Simulation summary

At the DFT-r2SCAN level, P on Se's site in MgZn7Se8 [F-43m] (an ordered alloy, on the 16e site with 3 Zn + 1 Mg neighbours at a mean 2.47 Å) shows a Bader charge of the P atom in charge state -1 of -1.21 e.